Computed values

DFT-HSE06 predicts that TiPdGe (space group P-62m) has a minimum optical phonon frequency ω_min at the Γ point (imaginary modes negative) of 82.67 cm-1.
PET-OMAD-S (machine-learned potential) gives In4AlSb5 (space group R3m, rhombohedral) a minimum optical phonon frequency ω_min at the Γ point (imaginary modes negative) of 26.79 cm-1, a Tr(κ_L)/3 at 300 K of 8.957 W/(m·K), a phonon thermal conductivity perpendicular to the c-axis at 300 K of 9.945 W/(m·K), a c-axis lattice thermal conductivity at 300 K of 6.980 W/(m·K) and an average lattice thermal conductivity of the isotopically pure crystal at 300 K of 9.004 W/(m·K).
HSE12 gives RbNaTeBr4Cl2 (space group C2, monoclinic) a minimum optical phonon frequency ω_min at the Γ point (imaginary modes negative) of 18.63 cm-1.
DFT-PBEsol gives NbRu5 (space group P-62m, hexagonal) a minimum optical phonon frequency ω_min at the Γ point (imaginary modes negative) of 164.7 cm-1.
Stillinger-Weber (force field) predicts that Cd3HgS2Se2 (space group R3m, rhombohedral) ((10-10) biaxial strain, ε = +1%) has a minimum optical phonon frequency ω_min at the Γ point (imaginary modes negative) of 45.97 cm-1.
DFT-r2SCAN gives Be2HgSSe2 (space group Cmc21) a minimum optical phonon frequency ω_min at the Γ point (imaginary modes negative) of 41.69 cm-1.
DFT-HSE06 gives HfTiAg (space group P4/nmm) a minimum optical phonon frequency ω_min at the Γ point (imaginary modes negative) of 73.56 cm-1.
MACE-MPA-0 (machine-learned potential) gives IrSb (space group P6_3/mmc, hexagonal) (uniaxial strain ∥ [1-100]: +3.6%) a minimum optical phonon frequency ω_min at the Γ point (imaginary modes negative) of 65.28 cm-1.
r2SCAN+D3(BJ) gives Na2SiTeO6 (space group R3, rhombohedral) a minimum optical phonon frequency ω_min at the Γ point (imaginary modes negative) of 201.5 cm-1, an average electronic part of the relative permittivity of 2.980, a directionally averaged long-wavelength refractive index of 1.726 and an optical anisotropy Δn (n_e − n_o) of -0.189.
DFT-r2SCAN gives In4PAsSb2 (space group P3m1, trigonal) a minimum optical phonon frequency ω_min at the Γ point (imaginary modes negative) of 29.15 cm-1, a Tr(κ_L)/3 at 300 K of 9.743 W/(m·K), a phonon thermal conductivity perpendicular to the c-axis at 300 K of 10.23 W/(m·K), a c-axis lattice thermal conductivity at 300 K of 8.762 W/(m·K) and an average lattice thermal conductivity of the isotopically pure crystal at 300 K of 9.782 W/(m·K).
PET-OMat-S (machine-learned potential) predicts that Y2IrSi (space group Amm2, orthorhombic) has a minimum optical phonon frequency ω_min at the Γ point (imaginary modes negative) of 94.92 cm-1.
DFT-PBEsol gives Fe2Co (space group Fd-3m, cubic) (constrained to the Fe2Pd lattice) a minimum optical phonon frequency ω_min at the Γ point (imaginary modes negative) of 70.46 cm-1.